Computed values

We ran DFT-r2SCAN on PdTl [P6₃/mmc, #194] and found that its density is 11.92 g/cm³, its cohesive energy is 3.30 eV/atom and its states at Fermi level is 0.33 per eV per atom.
We ran r2SCAN+U on Mn₂V₅O₈ [C2/m, #12] and found that its density is 5.01 g/cm³ and its energy above competing phases is 66 meV/atom.